DFT results

crystal & case & functional & remark & result \\
\hline
fluorine substituting for oxygen in amorphous indium gallium oxide with In:Ga = 1:5 & for EF at the conduction band minimum and ½F2 and ½O2 reservoirs, at the oxygen site formerly bound to gallium at 1.84 and 1.87 Å and indium at 2.09 Å & DD-PBE0 & a learned potential made the glass; not checked against measurements; one site in one model & charged-state formation energy (q = -1) -0.19 eV \\
SiOCH3 adsorbed on Si-terminated TaSi2(10-12) & - & RPBE//rev-vdW-DF2 & the same calculation in rev-vdW-DF2 missed its lab check & energy of formation from CH4(g), H2O(g), SiH4(g) and H2(g) 0.41 eV \\
CH2C(CH2)NH2 adsorbed on Si-terminated CoSi2(111) & - & rev-vdW-DF2 & this method missed its lab check & ΔE_form with CH4, NH3 and H2 gases as the energy reference 2.30 eV \\
single water molecule incorporated molecularly or as two hydroxyl groups in amorphous indium gallium zinc oxide (In:Ga:Zn = 3:1:1) & at a site beside a void where it rests at charge 0 as two hydroxyls, with O bonded to Zn at 2.04 Å, Zn at 2.08 Å, Zn at 2.12 Å, and O bonded to Ga at 2.10 Å, In at 2.12 Å, Zn at 2.12 Å, Fermi level at the conduction band minimum, against water vapour & DFT (r2SCAN) & a learned potential made the glass; not checked against measurements, and a related check on crystals missed; without dispersion; one site in one model & charged-state formation energy (q = 0) -1.08 eV \\
O interstitial in amorphous In-Ga-Zn-O (In:Ga:Zn = 5:1:3) & site of a peroxide dumbbell at defect charge 0, one O lying 1.97 Å from Zn and 2.35 Å from In, its partner 2.11 and 2.16 Å from two In atoms, Fermi level at EC, half of one O2 molecule as reference & HISS & a learned potential made the glass; not checked against measurements, and a related check on crystals missed; a single hole may be bound too weakly; one site in one model & charged-state formation energy (q = -1) 0.42 eV \\
fluorine substituting for oxygen in amorphous indium zinc oxide with In:Zn = 1:3 & O site, host d(O–Zn) = 1.96, 1.96, 2.00, 2.05 Å, EF = E_CBM, μ = ½E(F2) and ½E(O2) & HSE06 (relaxed in HSE06) & a learned potential made the glass; not checked against measurements; one site in one model & charged-state formation energy (q = +1) -0.93 eV \\
cyclo[C(C)CHCHC(CC)CHCH](ads) on Ru(0001) & - & rev-vdW-DF2 & this method missed its lab check & formation energy (reference species: CH4(g), H2(g)) 8.95 eV \\
NH2 on the (110) surface of molybdenum precovered with 3.6 bromine atoms per nm² & slab cell with a surface area of 1.12 nm² & rev-vdW-DF2 & this method missed its lab check on clean surfaces & formation energy (reference species: NH3(g), H2(g)) -1.20 eV; weakening of adsorption relative to the clean surface (positive if weaker) 0.04 eV \\